PBE0-D3(BJ) run on gas-phase reaction HfI3 → HfI2 + I finished: initial-state Hf-I bond length for the ligand that is lost = 2.666 angstrom, total Mayer-Wiberg bond order to the leaving ligand = 1.15, reciprocal of the compliance constant of the bond that breaks = 173 N/m, sum of Bader atomic charges over the leaving ligand in the reactant = -0.56 e, unrelaxed electronic dissociation energy = 416 kJ/mol